Calculated properties

Formula, Space group, System, Method, Remark, Result
4H-SiC, "P6₃mc, hexagonal", "nearest-neighbor O_{C}–Hᵢ pair, 4H polytype, charge -1, C1 symmetry, atom: the defect's O, with 2 Si as neighbours", DFT-r2SCAN, -, "ω_E (stiffest axis, all other atoms clamped) 888 cm-1; middle principal Einstein frequency of the atom with the rest of the lattice held fixed 359 cm-1; single-atom vibrational frequency in the softest direction with all other atoms frozen 319 cm-1"
β-Si₃N₄, -, "point defect Mg_{Si}, charge -2, Cs symmetry, atom: the defect's Mg, with 4 N as neighbours", DFT-r2SCAN, -, "ω_E (stiffest axis, all other atoms clamped) 493 cm-1; middle principal Einstein frequency of the atom with the rest of the lattice held fixed 454 cm-1; single-atom vibrational frequency in the softest direction with all other atoms frozen 422 cm-1"
α-quartz SiO2, P3221, "N on O's site next to P on Si's site, charge +1, C1 symmetry, atom: the defect's P, with 3 O and 1 N as neighbours", DFT-r2SCAN, -, "ω_E (stiffest axis, all other atoms clamped) 754 cm-1; middle principal Einstein frequency of the atom with the rest of the lattice held fixed 730 cm-1; single-atom vibrational frequency in the softest direction with all other atoms frozen 688 cm-1"
sapphire (Al₂O₃), -, "nearest-neighbor C_{Al}–Si_{Al} pair, charge 0, C3 symmetry, atom: the defect's Si, with 6 O as neighbours", DFT-r2SCAN, -, "ω_E (stiffest axis, all other atoms clamped) 536 cm-1; middle principal Einstein frequency of the atom with the rest of the lattice held fixed 535 cm-1; single-atom vibrational frequency in the softest direction with all other atoms frozen 473 cm-1"
diamond cubic Si, -, "point defect Al_{Si}, charge -1, Td symmetry, atom: the defect's Al, with 4 Si as neighbours", PBEsol at r2SCAN's lattice, -, "largest wavenumber from the one-atom partial Hessian (rest of the 64-site supercell frozen, one k-point) 342 cm-1"
monoclinic HfO₂, "P2₁/c, monoclinic", "nearest-neighbor Zr_{Hf}–Oᵢ pair, charge +2, C1 symmetry, atom: the defect's O, with 2 O and 2 Hf as neighbours", HSE06 at r2SCAN's lattice, -, "ω_E (stiffest axis, all other atoms clamped) 720 cm-1"
bixbyite In₂O₃, "Ia-3, cubic", "nearest-neighbor Al_{In}–C_{O} pair, charge +4, C1 symmetry, atom: the defect's Al, with 3 O, 1 C and 2 In as neighbours", DFT-r2SCAN, further local modes may be missing, "ω_E (stiffest axis, all other atoms clamped) 567 cm-1; middle principal Einstein frequency of the atom with the rest of the lattice held fixed 553 cm-1; single-atom vibrational frequency in the softest direction with all other atoms frozen 455 cm-1"